Simulation summary

Compound  System  Method  Remark  Length of the new H-O bond in the product [Å]  Length of the new O-Si bond in the product [Å]
methylated amorphous SiO2 with 2.8 Si-CH3/nm² and 1.4 OH/nm² (model of SiOCH)  reaction Hthd → thd* + H* (by O-H scission, opening one of the surface's Si-O bonds; Hthd = 2,2,6,6-tetramethyl-3,5-heptanedione (enol)), A = 1.45 nm² per cell  r²SCAN+rVV10  one patch of a glass that a learned potential made; the slab may have a lower form  0.97  1.63